First-principles data

* hexagonal CuGa2Hf6 (P-62m, no. 189), neutral Ga vacancy, 27-site supercell: r2SCAN N(E) within ~0.4 eV of EF 0.871 states/eV per atom
* tetragonal Ge2IrRhSr (I-4m2, no. 119), neutral Ge on the Rh site, 25-site supercell: HSE06 N(E) within ~0.4 eV of EF 0.293 states/eV per atom
* cubic Rh3Ti5 (Im-3m, no. 229): HSEsol N(E) within ~0.4 eV of EF 0.853 states/eV per atom
* orthorhombic CrIr5 (Cmmm, no. 65): r2SCAN N(E) within ~0.4 eV of EF 0.782 states/eV per atom, spin polarization around the Fermi energy 20.37 %, largest atomic spin magnetic moment 2.214 Bohr magnetons
* hexagonal BPt2 (P6_3/mmc, no. 194), substitutional F on the B site, site fraction 1/8: optB86b-vdW N(E) within ~0.4 eV of EF 0.477 states/eV per atom
* tetragonal Al2AuTi3 (P4/mmm, no. 123), neutral Al on the Au site, 24-site supercell: r2SCAN N(E) within ~0.4 eV of EF 0.869 states/eV per atom
* rhombohedral As3Co3NiS5 (R3, no. 146), substitutional Cr on the Co site, site fraction 1/6: r2SCAN+rVV10 N(E) within ~0.4 eV of EF 0.408 states/eV per atom
* monoclinic GeNi5PtSi5 (Pm, no. 6), neutral Ni vacancy (site 1 of 5), 24-site supercell: r2SCAN N(E) within ~0.4 eV of EF 0.277 states/eV per atom
* trigonal HfNi3Zn2 (P-3m1, no. 164), substitutional Cd on the Zn site (next to 3 Hf, 8 Ni and 3 Zn), site fraction 1/12: PBEsol N(E) within ~0.4 eV of EF 0.597 states/eV per atom
* monoclinic Ag4EuIn8 (C2/m, no. 12): PBEsol+SOC N(E) within ~0.4 eV of EF 0.600 states/eV per atom, largest atomic spin magnetic moment 6.549 Bohr magnetons, maximum absolute m_orb over all atomic sites 0.237 Bohr magnetons
* La2Cu4Ge3As (P4mm), Bi substituting for Ge (site 1 of 3), 1 in 9: r2SCAN N(E) within ~0.4 eV of EF 0.270 states/eV per atom
* tetragonal LaNiSb2 (P4/nmm, no. 129), substitutional Al on the Ni site, doped with 12.5% aluminum: HSE06 N(E) within ~0.4 eV of EF 0.373 states/eV per atom